Calculated properties

transition state of the gas-phase oxidative addition CoCp(CO) + CH3OH → CoH(CH3O)Cp(CO), on the singlet potential energy surface | ωB97X-D3(BJ) | imaginary frequency magnitude: 1112 cm^-1 | net charge of the first reactant fragment from Hirshfeld population analysis: 0.14 e
transition state of the gas-phase ligand exchange Rh(cod)Cp + Al(CH3)3 → Rh(CH3)(cod) + Al(CH3)2Cp, singlet path, step 1 of 2; cod: 1,5-cyclooctadiene | ωB97X-D3(BJ) | imaginary frequency magnitude: 120 cm^-1 | net charge of the first reactant fragment from Hirshfeld population analysis: 0.26 e
transition state of the gas-phase reaction CoCp(CO)2 + Si(NH2)4 → Co(NH2)(CO)2 + Si(NH2)3(cyclo[CHCHCHCHCH]), singlet path; second reactant: a molecular model of an amino group; surface modeled: silicon nitride | ωB97X-D3(BJ) (remark: another of the model's groups binds in the highest saddle, which may lie too low) | imaginary frequency magnitude: 160 cm^-1 | d(Co–N) of the additional bond between the reactants: 2.00 Å | Mayer bond order of the extra cobalt–nitrogen bond connecting the two reactant fragments: 0.57 | net charge of the first reactant fragment from Hirshfeld population analysis: -0.28 e
the transition state of the gas-phase abstraction Ru(dmbd)(CO)3 + NH2 → Ru(CH3C(CH2)C(CH2)CH2)(CO)3 + NH3, doublet path; dmbd: 2,3-dimethylbutadiene | ωB97X-D3(BJ) | imaginary frequency magnitude: 1826 cm^-1 | net charge of the first reactant fragment from Hirshfeld population analysis: 0.05 e | net spin population on the first reactant fragment: 0.45
transition state for gas-phase oxidative addition of H2O to Rh(CH2CHCH2)(CO)2 to give RhH(CH2CHCH2)(OH)(CO)2, on the singlet potential energy surface | ωB97X-D3(BJ) | imaginary frequency magnitude: 1094 cm^-1 | net charge of the first reactant fragment from Hirshfeld population analysis: 0.22 e
the transition state of the gas-phase protolysis Ru(C2H5)Cp(CO)2 + HI → RuCpI(CO)2 + C2H6, singlet path | ωB97X-D3(BJ) | imaginary frequency magnitude: 1241 cm^-1 | d(Ru–H) of the additional bond between the reactants: 1.95 Å | Mayer bond order of the extra ruthenium–hydrogen bond connecting the two reactant fragments: 0.19 | net charge of the first reactant fragment from Hirshfeld population analysis: 0.37 e
TiI4 + SiH(CH3)3 → TiHI3 + SiI(CH3)3 ligand-exchange transition state in the gas phase, on the singlet potential energy surface | ωB97X-D3(BJ) | imaginary frequency magnitude: 138 cm^-1 | d(Ti–Si) of the additional bond between the reactants: 3.14 Å | Mayer bond order of the extra titanium–silicon bond connecting the two reactant fragments: 0.23 | net charge of the first reactant fragment from Hirshfeld population analysis: -0.11 e
the transition state of the gas-phase reaction CoCp(CO) + B(OH)(OSiH3)2 → CoH(OB(OSiH3)2)Cp(CO), singlet path; second reactant: a molecular model of boron's hydroxyl; surface modeled: silica | ωB97X-D3(BJ) | imaginary frequency magnitude: 1195 cm^-1 | net charge of the first reactant fragment from Hirshfeld population analysis: 0.17 e
transition state of the gas-phase reaction Si(CH3)3(N(CH3)2) + Si(CH3)(OSiH3)3 → Si(CH3)4 + Si(OSiH3)3(N(CH3)2), singlet path; second reactant: a molecular model of a methyl; surface modeled: a low-k organosilicate | ωB97X-D3(BJ) | imaginary frequency magnitude: 232 cm^-1 | net charge of the first reactant fragment from Hirshfeld population analysis: 0.14 e
the transition state of the gas-phase reaction TiCl4 + Si(CH3)(OSiH3)3 → Ti(CH3)Cl3 + SiCl(OSiH3)3, singlet path; second reactant: a molecular model of a methyl; surface modeled: a low-k organosilicate | ωB97X-D3(BJ) (remark: another of the model's groups binds in the highest saddle, which may lie too low) | imaginary frequency magnitude: 94 cm^-1 | d(Ti–H) of the additional bond between the reactants: 2.16 Å | Mayer bond order of the extra titanium–hydrogen bond connecting the two reactant fragments: 0.14 | d(Ti–Si) of the additional bond between the reactants: 2.75 Å | Mayer bond order of the extra titanium–silicon bond connecting the two reactant fragments: 0.21 | d(Ti–O) of the additional bond between the reactants: 2.10 Å
transition state of the gas-phase oxidative addition Ru(dmbd)(CO)2 + H2O → RuH(dmbd)(OH)(CO)2, singlet path; dmbd: 2,3-dimethylbutadiene | ωB97X-D3(BJ) | imaginary frequency magnitude: 1076 cm^-1 | net charge of the first reactant fragment from Hirshfeld population analysis: 0.22 e
transition state of the gas-phase oxidative addition MoCp(CO)(NO) + CH3CH2I → Mo(C2H5)CpI(CO)(NO), on the singlet potential energy surface | ωB97X-D3(BJ) | imaginary frequency magnitude: 476 cm^-1 | net charge of the first reactant fragment from Hirshfeld population analysis: -0.08 e